DFT results

* fluorinated ZnO(101̄0) (wurtzite) with F at 11.9 per nm², surface Zn atom (bonded to 2 F and O, and to F of the adsorbate; 1.1 Å below the adsorbate-free surface's top heavy atom) beside reacted F2 (split into 2 × F (on Zn)), adsorbate coverage of 0.75 per nm²: PBEsol ΔSCF on r2SCAN+rVV10 geometries (remark: its lab check passed, but had no case like this; the surface is metastable, as it has a lower form; other products may be lower) Zn 2p3/2 relative binding energy (substrate line set to zero) 0.96 eV